First-principles data

otherwise hydrogen-covered silicon (110) face, band of the Si-H stretch of SiH bonded to three Si (one mode per cell) at the reacting site before the step Cl* + H* → HCl(g) (at two top atoms that face each other across a trough (Ge-Cl and Ge-H)), computational cell 1.3 nm² in area; r2SCAN+rVV10; mean length of the stretching bonds: 1.489 Å; Cartesian force constant between the bond's two atoms (along the bond): 16.3 eV/Å²
amorphous SiO2 with 4.1 OH/nm², band of the Si-O stretch of OH bonded to Si (mixed with the bend of OH bonded to Si; motion of the slab's own bonds; the higher in wavenumber of 2 such; one mode per cell) at the reacting site after the step O-H* + O-MoCl4* → (O)2MoCl3* + HCl (earlier: MoCl5 binds at O-H and loses Cl as HCl), computational cell 1.5 nm² in area; rev-vdW-DF2 (remark: one small patch, and a learned potential made the glass; another conformer than in r2SCAN+rVV10; the product may have lower forms); mean length of the stretching bonds: 1.610 Å
amorphous InGaZnO4 with 6.9 OH/nm², band of the symmetric Zn-O stretch of OH bonded to two Zn (one mode per cell) at the reacting site after the step O-H* + O-AlCl2* → (O)2AlCl* + HCl (earlier: AlCl3 monomer binds at O-H and loses Cl as HCl), computational cell 1.2 nm² in area; r2SCAN+rVV10 (remark: one small patch, and a learned potential made the glass; other bonds also changed, which the equation doesn't show; the product may have lower forms); mean length of the stretching bonds: 1.974 Å; Cartesian force constant between the bond's two atoms (along the bond): 6.4 eV/Å²
hydroxylated MgO(111) surface (13.1 bridging OH/nm²), band of the symmetric Hf-N stretch of N bonded to two C and Hf (one mode per cell) at the reacting site after the step O-H* + Hf(NMe2)4 → O-Hf(NMe2)3* + HNMe2, computational cell 0.9 nm² in area; r2SCAN+rVV10 (remark: the product may have lower forms); mean length of the stretching bonds: 2.120 Å; Cartesian force constant between the bond's two atoms (along the bond): 10.9 eV/Å²